[HISS + one-dimensional multiphonon theory with HSE06 coupling] β-N4Si3, C_i center, net magnetization 2 μB (q = 0), 1 μB (q = -1) (remark: other routes probably dominate; near or past the s-wave limit, so it only shows fast capture; such values missed their lab check badly, and real capture can be far faster): hole-capture cross section of the -1 charge state at 300 K, direct multiphonon process = 2.6e-17 cm²